DFT results

r2SCAN + SOC run on K3Sb2Cl9 (P-3m1, trigonal) finished: valence spin splitting = 0.00 meV, valence spin splitting coefficient α = 0.00 eV Å, conduction spin splitting = 0.00 meV, conduction spin splitting coefficient α = 0.00 eV Å
r2SCAN + SOC run on SrCu2S2 (Pnma, orthorhombic) finished: valence spin splitting = 0.00 meV, valence spin splitting coefficient α = 0.00 eV Å, conduction spin splitting = 0.00 meV, conduction spin splitting coefficient α = 0.00 eV Å
r2SCAN + SOC run on Rb2AsO3F (Pnma, orthorhombic) finished: valence spin splitting = 0.00 meV, valence spin splitting coefficient α = 0.00 eV Å, conduction spin splitting = 0.00 meV, conduction spin splitting coefficient α = 0.00 eV Å
r2SCAN + SOC run on CeHf7O16 (P1, triclinic) finished: valence spin splitting = 2 meV, valence spin splitting coefficient α = 0.06 eV Å, conduction spin splitting = 12 meV
r2SCAN + SOC run on K2NaZn2H5C4O14 (P21/c, monoclinic) finished: valence spin splitting = 0.00 meV, valence spin splitting coefficient α = 0.00 eV Å, conduction spin splitting = 0.00 meV, conduction spin splitting coefficient α = 0.00 eV Å
r2SCAN + SOC run on Fr2O2 (Immm, orthorhombic) finished: valence spin splitting = 0.00 meV, valence spin splitting coefficient α = 0.00 eV Å, conduction spin splitting = 0.00 meV, conduction spin splitting coefficient α = 0.00 eV Å
r2SCAN + SOC run on GeHF5 (Cc, monoclinic) finished: valence spin splitting = 0.00 meV, conduction spin splitting = 0.00 meV
r2SCAN + SOC run on RbLaMgBr6 (P-31c, trigonal) finished: valence spin splitting = 0.00 meV, valence spin splitting coefficient α = 0.00 eV Å, conduction spin splitting = 0.00 meV, conduction spin splitting coefficient α = 0.00 eV Å
r2SCAN + SOC run on Na4Mg3H10 (I4/mmm) finished: valence spin splitting = 0.00 meV, valence spin splitting coefficient α = 0.00 eV Å, conduction spin splitting = 0.00 meV, conduction spin splitting coefficient α = 0.00 eV Å
r2SCAN + SOC run on ordered K2AuSb0.5P0.5 (Amm2, orthorhombic) finished: valence spin splitting = 0.00 meV, conduction spin splitting = 7 meV, conduction spin splitting coefficient α = 0.35 eV Å
r2SCAN + SOC run on MgAs2O6 (P63/mcm, hexagonal) finished: valence spin splitting = 0.00 meV, valence spin splitting coefficient α = 0.00 eV Å, conduction spin splitting = 0.00 meV, conduction spin splitting coefficient α = 0.00 eV Å
r2SCAN + SOC run on Cs2AgVS4 (Fddd, orthorhombic) finished: valence spin splitting = 0.00 meV, valence spin splitting coefficient α = 0.00 eV Å, conduction spin splitting = 0.00 meV, conduction spin splitting coefficient α = 0.00 eV Å